{"compound": "trigonal MoTi5C4Si2", "space_group": "No. 156", "system": "substitutional Ga on the Si site (next to 3 Mo and 3 Ti), 1 of 8 replaced", "method": "r²SCAN", "lattice constant a [Å]": 3.066, "lattice parameter c [Å]": 17.64, "average bond length at the dopant site (6 nearest neighbors) [Å]": 2.698, "volumetric strain based on volume per atom [%]": 0.372}
{"compound": "orthorhombic AlAg", "space_group": "No. 42", "method": "r²SCAN", "lattice constant a [Å]": 5.641, "lattice constant b [Å]": 5.648, "lattice parameter c [Å]": 24.80}
{"compound": "tetragonal AuSc5Mg4", "space_group": "No. 123", "method": "r²SCAN", "lattice constant a [Å]": 3.541, "lattice parameter c [Å]": 17.78}
{"compound": "ilmenite-type zinc metastannate", "system": "substitutional Se on the Zn site, 1 of 8 replaced", "method": "HSE", "lattice constant a [Å]": 5.335, "lattice parameter c [Å]": 14.22, "average bond length at the dopant site (6 nearest neighbors) [Å]": 2.491, "volumetric strain based on volume per atom [%]": 2.302}
{"compound": "Ti6Rh7Al16", "space_group": "Fm-3m", "system": "Au substituting for Rh (site 1 of 2), 1 in 7", "method": "r²SCAN", "lattice constant a [Å]": 12.10, "average bond length at the dopant site (8 nearest neighbors) [Å]": 2.585, "volumetric strain based on volume per atom [%]": 1.459}
{"compound": "tetragonal ZnZr4Mg", "space_group": "No. 123", "system": "substitutional Sc on the Zr site (next to 4 Mg and 8 Zr), 1 of 16 replaced", "method": "GGA-PBEsol", "lattice constant a [Å]": 3.162, "lattice parameter c [Å]": 12.65, "average bond length at the dopant site (12 nearest neighbors) [Å]": 3.176, "volumetric strain based on volume per atom [%]": 1.301}
{"compound": "rhombohedral Ni3Pt", "space_group": "No. 166", "method": "r²SCAN", "lattice constant a [Å]": 2.613, "lattice parameter c [Å]": 24.66, "crystallographic density Dx [g/cc]": 12.68, "average distance from each atom to its closest neighbor [Å]": 2.495, "minimum atomic pair distance r_min [Å]": 2.456}
{"compound": "orthorhombic SnGeSi6", "space_group": "No. 25", "system": "substitutional P on the Ge site, 1 of 4 replaced", "method": "r²SCAN", "lattice constant a [Å]": 3.945, "lattice constant b [Å]": 3.984, "lattice parameter c [Å]": 11.10, "average bond length at the dopant site (4 nearest neighbors) [Å]": 2.359, "volumetric strain based on volume per atom [%]": -1.071}
{"compound": "cubic Zn2PtZr", "space_group": "No. 216", "system": "substitutional Ag on the Zn site (next to 4 Pt and 4 Zn), 1 of 16 replaced", "method": "r²SCAN", "lattice constant a [Å]": 6.383, "average bond length at the dopant site (8 nearest neighbors) [Å]": 2.807, "volumetric strain based on volume per atom [%]": 0.720}
{"compound": "hexagonal dihafnium sulfide", "space_group": "No. 194", "system": "substitutional Y on the Hf site, 1 of 16 replaced", "method": "r²SCAN", "lattice constant a [Å]": 3.401, "lattice parameter c [Å]": 11.82, "average bond length at the dopant site (3 nearest neighbors) [Å]": 2.716, "volumetric strain based on volume per atom [%]": 1.883}
{"compound": "tetragonal Ta2ZnN4", "space_group": "No. 141", "method": "r²SCAN", "lattice constant a [Å]": 6.172, "lattice parameter c [Å]": 8.727}
{"compound": "tetragonal InCuMg2S4", "space_group": "No. 121", "method": "HSE", "lattice constant a [Å]": 5.626, "lattice parameter c [Å]": 11.19, "crystallographic density Dx [g/cc]": 3.330, "average distance from each atom to its closest neighbor [Å]": 2.399, "minimum atomic pair distance r_min [Å]": 2.366}
{"compound": "CdZnO2", "space_group": "P-4m2", "method": "r²SCAN", "lattice constant a [Å]": 3.392, "lattice parameter c [Å]": 9.733}
{"compound": "cubic Ag3SO4F", "space_group": "No. 215", "system": "substitutional Cd on the Ag site, 1 of 12 replaced", "method": "r²SCAN", "lattice constant a [Å]": 5.008, "average bond length at the dopant site (6 nearest neighbors) [Å]": 2.324, "volumetric strain based on volume per atom [%]": 0.794}
{"compound": "Y2PTe", "space_group": "R3m", "system": "Zr substituting for Y (3-fold site), 1 in 14", "method": "r²SCAN", "lattice constant a [Å]": 4.063, "lattice parameter c [Å]": 21.59, "average bond length at the dopant site (3 nearest neighbors) [Å]": 2.641, "volumetric strain based on volume per atom [%]": -1.382}
{"compound": "InSn5O3F3Br3", "space_group": "P1", "system": "far pair", "method": "GGA-PBEsol", "lattice constant a [Å]": 8.014, "lattice constant b [Å]": 9.013, "lattice parameter c [Å]": 8.949, "shortest In–In distance [Å]": 5.321}